{"formula": "CaPS3", "case": "Ge_P in a sheet, 1/6 substitution", "xc": "N12-SX", "remark": "doubtful: the cell's symmetry or starting geometry may have kept it from a lower structure", "ionization potential [eV]": 7.30}
{"formula": "FeAlO4", "sg": "I41md", "case": "(110) surface, 8.7 Å film", "xc": "BEEF-vdW", "remark": "not the ground state", "ionization potential [eV]": 7.88}